DFT results

* Hf3MoRu2 (space group P4/mmm): HSE06 elastic constant C44 78.14 GPa, Poisson's ratio (Hill average) 0.308, longitudinal speed of sound in a polycrystal 4.817 km/s, transverse speed of sound in a polycrystal 2.538 km/s, elastic Debye temperature 327.0 K
* Pd2PtSe6 (space group R-3): rVV10 volume 21 Å³ per atom
* tetragonal Ba2RuRhPb2 (space group No. 115): PBEsol calculated band gap 0.0 eV
* tetragonal Ca4AsSe2Cl (space group No. 139): vdW-DF (remark: doubtful) hole mass (harmonic mean over directions) 0.654 m_e
* trigonal BaFeZnF6 (space group No. 149): PBEsol (remark: doubtful: the result may have an error that comes from the set-up or the analysis) lowest optical phonon at the zone centre (negative if imaginary) -594.0 cm⁻¹
* orthorhombic ZrPb (space group No. 63): OFR2 density of states within about 0.2 eV of the Fermi level 0.534 states/eV per atom
* orthorhombic Fe2Rh4SnPb (space group No. 65): HSE06 calculated band gap 0.0 eV
* Cd5S2Se3 (space group R3m), -1% biaxial strain in the (0001) plane: vdW-DF2 energy relative to the unstrained cell 1.608 meV/atom, mean in-plane stress, positive in tension -0.723 GPa
* CaB2S4 (space group Cccm): PBEsol volume 17 Å³ per atom
* orthorhombic RhIn2 (space group No. 36), -3% uniaxial strain along [001]: PBEsol density of states within about 0.2 eV of the Fermi level 0.453 states/eV per atom, energy relative to the unstrained cell 3.416 meV/atom, uniaxial stress, positive in tension -1.675 GPa
* orthorhombic ordered In0.5Al0.5P0.5As0.5 (space group No. 25): r²SCAN lattice constant a 4.070 Å, lattice constant b 4.097 Å, lattice constant c 5.793 Å, density 4.258 g/cm³, mean distance to the nearest neighbour 2.455 Å
* trigonal LaSn2 (space group No. 164): PBEsol volume 29 Å³ per atom
* rhombohedral CdCu2Zn2Se5 (space group No. 160): PBEsol formation energy -0.4 eV per atom
* AgP3O6 (space group P2/m): PBEsol formation energy -1.0 eV per atom
* rhombohedral ordered In0.5Ga0.5P0.5Sb0.5 (space group No. 160), +3.6% uniaxial strain along [0001], other dimensions held: PBEsol calculated band gap 0.0 eV
* SnSiO4 (space group Cmmm): r²SCAN lowest optical phonon at the zone centre (negative if imaginary) 149.3 cm⁻¹, mean lattice thermal conductivity at 300 K 30.04 W/(m K), mean lattice thermal conductivity at 300 K with a single isotope of each element 31.25 W/(m K)